First-principles data

Crystal; Symmetry; Method; Volume [Å³ per atom]
trigonal Cr3O8; P-3, trigonal; r²SCAN+U; 13.9